Simulation summary

compound	symmetry	method	computed minimum direct band gap [eV]
ordered Zr₀.₅Hf₀.₅O₂	P2₁/m	HSE06@PBE	6.527
γ-triphosphorus pentanitride	Imm2	DFT-HSE06	4.853